Simulation summary

According to HSEsol, K3TaS4 (space group I-43m) has a formation energy of -1.35 eV/atom.
At the r²SCAN level, TaTlF6 (space group Fm-3m) shows a mean atomic volume of 26.2 Å3/atom.